Calculated properties

| Formula | Symmetry | Case | Method | Remark | Isotropic hyperfine parameter a for ²⁷Al [MHz] | ²⁷Al dipolar hyperfine coupling b (A∥ = a_iso + 2b) [MHz] |
|---|---|---|---|---|---|---|
| wurtzite AlN | P63mc | Hf on Al's site, charge 0, spin 1/2, about Cs symmetry, nucleus: Al with 4 N at 1.87 to 1.89 Å, 3.26 Å from the atom with the most spin | DFT-HSE06 | the isotropic part lacks core polarization | 35.1 | 1.68 |